Computed values

- N2H4 adsorbed on bare Ir(111), coverage 0.98 per nm², intact: r2SCAN+rVV10 net charge of the adsorbed species by Bader partitioning 0.31 e, ΔWF on adsorption -1.70 eV
- CH2CO adsorbed on Co(0001): r2SCAN+rVV10//rev-vdW-DF2 (remark: the same calculation in rev-vdW-DF2 missed its lab check on binding energies) harmonic ΔG_ads at 200 °C, 10 Pa -0.16 eV, harmonic ΔG_ads at 300 °C, 10 Pa 0.11 eV, harmonic ΔG_ads at 400 °C, 10 Pa 0.37 eV
- conversion of surface-bound MoF6 and AlH2 into surface-bound MoF5 and AlH2F on Mo(110): harmonic transition-state theory on optB88-vdW//rev-vdW-DF2 (remark: the same calculation in rev-vdW-DF2 missed its lab check on barriers; a lower path, on which other bonds change too, may exist; only an estimate, as no saddle converged) 300 °C reverse rate constant per site at unit coverages, log10(k/s⁻¹) -11.0
- bare W(110) slab, reaction HfCp(NMe2)3 → C11H22HfN3* + H* (by C-H scission; HfCp(NMe2)3 = (cyclopentadienyl)tris(dimethylamido)hafnium) at a full inhibitor layer of 2,2,6,6-tetramethyl-3,5-heptanedione (enol) (bound by Hthd → C11H19O2* + ½ H2; 1.3 per nm²), 1.48 nm² cell, gas at 10 Pa: transition-state theory on r2SCAN+rVV10 (remark: not checked against measurements; a product has no bond to the surface, and might desorb; assumes that the H is carried off; with estimated vibrations) log10 of the site-normalised net rate (s⁻¹) at 150 °C, parallel reactions not considered -9.6, log10 of the site-normalised net rate (s⁻¹) at 250 °C, parallel reactions not considered -9.2, log10 of the site-normalised net rate (s⁻¹) at 350 °C, parallel reactions not considered -8.8